DFT results

NaS (space group F-43m) was studied in r²SCAN (remark: doubtful: it includes the strain energy of another functional's geometry), where its total-energy difference E − E_P-62m equals 853.4 meV/atom.
Within PBE+D3(BJ), orthorhombic BaI2 is found to have a total-energy difference E − E_P-62m of -1.62 meV/atom.
cotunnite-type BaCl2 was studied in LDA (remark: doubtful: it includes the strain energy of another functional's geometry), where its total-energy difference E − E_P-62m equals -1.13 meV/atom.
CoMnP (space group Pnma) was studied in SevenNet-l3i5 (machine-learned potential), where its total-energy difference E − E_P-62m equals -40.01 meV/atom.